Computed values

At the mBEEF level, a neutral Pt monovacancy (V_Pt) (8-fold site) in Pt3Hf5 in I4/mcm (supercell size: 32 atoms, chemical potential limit: Hf-rich) (remark: doubtful: it includes the strain energy of another functional's geometry) shows an E_form of 2.5 eV.
According to SevenNet-l3i5 (machine-learned potential), a neutral Ni-on-Sb antisite (Ni_Sb) (5-fold site) in NiPd4La2Sb3 in P-4m2 (30-atom supercell, referenced to the pure elements) has an E_form of 2.0 eV.
According to MACE-MPA-0 (machine-learned potential), a neutral Li vacancy in K2Li2PbO4 in C2/m (27-atom cell, from the pure elements) has an E_form of 3.0 eV.
According to BEEF-vdW, a neutral Fe-on-Ni antisite (Fe_Ni) (site 6 of 9) in Ni9PdCo3Fe3 in Pm (32-atom supercell, referenced to the pure elements) (remark: doubtful: it includes the strain energy of another functional's geometry) has an E_form of 0.1 eV.
According to MS-B86bl, a neutral Pd monovacancy (V_Pd) in AgPdZr4 in P4/mmm (24-atom supercell, referenced to the pure elements) (remark: doubtful: it includes the strain energy of another functional's geometry) has an E_form of 2.3 eV.
According to r²SCAN, a neutral Se-on-Sn antisite (Se_Sn) in SnAg3Se3 in R-3 (28-atom supercell, referenced to the pure elements) has an E_form of 2.1 eV.
At the r2SCAN+SOC level, a neutral Pt-on-In antisite (Pt_In) in InAgPt6 in P4/mmm (32-atom supercell, referenced to the pure elements) shows an E_form of 1.5 eV.
At the PET-OMat-S (machine-learned potential) level, a neutral Cr monovacancy (V_Cr) in AlPt2Cr in P4/mmm (32-atom supercell, referenced to the pure elements) shows an E_form of 0.5 eV.
According to HSE, a neutral Pt-on-Ge antisite (Pt_Ge) (site 1 of 4) in Ni4Pt4Ge5Si3 in Cm (32-atom supercell, referenced to the pure elements) (remark: doubtful: it includes the strain energy of another functional's geometry) has an E_form of 0.7 eV.
At the optB88-vdW level, a neutral Pb monovacancy (V_Pb) in PbAgCs2Cl6 in I4/m (40-atom supercell, referenced to the pure elements) (remark: doubtful: it includes the strain energy of another functional's geometry) shows an E_form of 4.0 eV.
According to PET-OMat-S (machine-learned potential), a neutral Ga-on-Pt antisite (Ga_Pt) (site 3 of 4) in Ga2Pt9Fe in P4/mmm (48-atom supercell, referenced to the pure elements) (remark: not the ground state) has an E_form of -0.7 eV.
According to GGA-PBEsol, a neutral Hf vacancy in CaHfCu4Al2 in P-6m2 (32-atom cell, from the pure elements) (remark: doubtful) has an E_form of 2.3 eV.
According to LDA, a neutral Ba vacancy in BaMn2Sn2 in I4/mmm (25-atom cell, from the pure elements) (remark: doubtful: it includes the strain energy of another functional's geometry) has an E_form of 4.0 eV.
According to BEEF-vdW, a neutral Cu monovacancy (V_Cu) (site 2 of 2) in CuSr in Pnma (supercell size: 32 atoms, chemical potential limit: Cu-rich) (remark: doubtful: it includes the strain energy of another functional's geometry) has an E_form of 0.4 eV.
According to r²SCAN, a neutral Zn-on-Si antisite (Zn_Si) in ZnNi9Si2 in P4/mmm (48-atom supercell, referenced to the pure elements) has an E_form of 1.3 eV.
According to GGA-PBEsol, a neutral F vacancy (2-fold site) in CsRbTeF6 in P3 (27-atom cell, from the pure elements) has an E_form of 4.0 eV.
According to GGA-PBEsol, a neutral Al-on-Ag antisite (Al_Ag) (next to 8 Ag and 4 Al) in AlAg in C2/m (supercell size: 24 atoms, chemical potential limit: Ag-rich) has an E_form of 0.5 eV.
According to PET-MAD-S 1.6 (machine-learned potential), a neutral Cu monovacancy (V_Cu) in CuKF3 in Pm-3m (40-atom supercell, referenced to the pure elements) has an E_form of 1.9 eV.
According to HSE, a neutral C monovacancy (V_C) in Nb2Ti3CN4 in I4mm (50-atom supercell, referenced to the pure elements) (remark: doubtful: it includes the strain energy of another functional's geometry) has an E_form of 0.3 eV.
According to GGA-PBEsol, a neutral Fe-on-Zr antisite (Fe_Zr) in C15 Fe2Zr (supercell size: 24 atoms, chemical potential limit: Fe-rich) has an E_form of 0.2 eV.
At the GGA-PBEsol level, a neutral Tl-on-K antisite (Tl_K) (site 1 of 2) in TlK2AsCl6 in R3 (30-atom supercell, referenced to the pure elements) shows an E_form of 2.1 eV.
According to vdW-DF-C09, a neutral Sc vacancy (site 4 of 4) in Sc9HfAl2 in P4/mmm (24-atom cell, from the pure elements) (remark: doubtful: it includes the strain energy of another functional's geometry) has an E_form of 2.2 eV.
According to r²SCAN, a neutral Sc-on-La antisite in LaScAgGa in F-43m (32-atom cell, from the pure elements) has an E_form of -0.2 eV.
According to PET-OMat-S (machine-learned potential), a neutral Pt vacancy in CoPt2Al4 in R-3m (28-atom cell, from the pure elements) has an E_form of 3.4 eV.
At the r²SCAN level, a neutral Sb monovacancy (V_Sb) (site 2 of 2) in Sc4AsSb2Bi in P2/m (32-atom supercell, referenced to the pure elements) shows an E_form of 3.1 eV.
According to r²SCAN, a neutral Cl interstitial (Cl_i) in BeRbCl3 in C2/m (30-atom supercell, referenced to the pure elements) has an E_form of 1.3 eV.
According to rev-vdW-DF2, a neutral O monovacancy (V_O) (site 2 of 6) in SnCdO2 in Pm (24-atom supercell, referenced to the pure elements) has an E_form of 3.2 eV.
At the HSE level, a neutral Ge interstitial (Ge_i) in Pt4CaGe2 in P4_2/mnm (28-atom supercell, referenced to the pure elements) (remark: doubtful: it includes the strain energy of another functional's geometry) shows an E_form of 2.1 eV.
At the GGA-PBEsol level, a neutral Cr-on-Si antisite (Cr_Si) in CrSi2 in Fddd (supercell size: 36 atoms, chemical potential limit: Si-rich) shows an E_form of 2.9 eV.
At the PET-OMat-S (machine-learned potential) level, a neutral Ga-on-As antisite (Ga_As) in Ga4P2AsSb in Pm (32-atom supercell, referenced to the pure elements) shows an E_form of 1.5 eV.
According to r2SCAN+rVV10, a neutral Al-on-Ni antisite (Al_Ni) (site 1 of 2) in Al3CuNi2 in P2_1/m (24-atom supercell, referenced to the pure elements) has an E_form of 2.1 eV.
At the r²SCAN level, neutral O at an interstitial site (O_i) in Zn2RhLa6 in P-62m (27-atom supercell, referenced to the pure elements) shows an E_form of -5.3 eV.